DFT results

DFT-r2SCAN run on half-Heusler ScAuSn, (100)-oriented surface finished: surface energy = 1.34 J/m²
r2SCAN+rVV10 run on rhombohedral SiClF3 in R3m, (13-41)-oriented surface finished: surface energy = 0.09 J/m²
DFT-r2SCAN run on tetragonal Pb2FeRuO6 in I4mm, (101)-oriented surface (remark: may be polar) finished: surface energy = 0.89 J/m²
r2SCAN+rVV10 run on orthorhombic Cs2PdP2 in Cmcm, (010)-oriented surface finished: surface energy = 0.29 J/m²
r2SCAN+rVV10 run on ZnIn in P63/mmc, (11-22) surface finished: surface energy = 0.81 J/m²
DFT-r2SCAN run on tetragonal Fe5CoB2 in I-4m2, (114)-oriented surface finished: surface energy = 2.63 J/m²
DFT-r2SCAN run on La13Bi11O24Se12 in Amm2, (110) surface finished: surface energy = 1.05 J/m²
DFT-r2SCAN run on thortveitite (Sc2Si2O7), (111)-oriented surface finished: surface energy = 1.25 J/m²
r2SCAN+rVV10 run on rhombohedral HfGeS3 in R3c, (11-23)-oriented surface finished: surface energy = 0.56 J/m²
DFT-r2SCAN run on Ni2Be6Si in I41/amd, (001) surface, no spin finished: surface energy = 2.16 J/m²
r2SCAN+rVV10 run on orthorhombic SF4 in Fdd2, (011)-oriented surface finished: surface energy = 0.10 J/m²
DFT-r2SCAN run on cubic Ba2AlTaO6 in Fm-3m, (211)-oriented surface finished: surface energy = 1.27 J/m²
DFT-r2SCAN run on trigonal CoNiPt in P3_112, (2-1-12)-oriented surface finished: surface energy = 2.14 J/m²
r2SCAN+U run on monoclinic TiNb4V3O10 in C2/c, (201)-oriented surface finished: surface energy = 1.96 J/m²
DFT-r2SCAN run on hexagonal Zr2V3Al in P6_3/mmc, (11-21)-oriented surface finished: surface energy = 1.99 J/m²
r2SCAN+rVV10 run on trigonal In2Sb2B3N3Te6 in P3, (0001)-oriented surface finished: surface energy = 0.14 J/m²
DFT-r2SCAN run on Dy3Er3Pb2B2 in Amm2, (102) surface finished: surface energy = 1.15 J/m²
DFT-r2SCAN run on cubic Ca3ZnO in Pm-3m, (210)-oriented surface finished: surface energy = 0.84 J/m²
DFT-r2SCAN run on tetragonal Al2SiSe in I-42d, (102)-oriented surface finished: surface energy = 0.83 J/m²
DFT-r2SCAN run on tetragonal Cu2BeSiSe4 in I-42m, (103)-oriented surface finished: surface energy = 0.50 J/m²
DFT-r2SCAN run on orthorhombic LiHfO(AsO4) in Pnma, (101)-oriented surface finished: surface energy = 0.98 J/m²
r2SCAN+rVV10 run on LiMgIn3As4 in P-4m2, (001) surface finished: surface energy = 0.85 J/m²
DFT-r2SCAN run on orthorhombic CsNbO2F2 in Amm2, (100)-oriented surface (remark: may be polar) finished: surface energy = 1.34 J/m²
DFT-r2SCAN run on triclinic Mg2AsI6Br in P-1, (1-12)-oriented surface finished: surface energy = 0.08 J/m²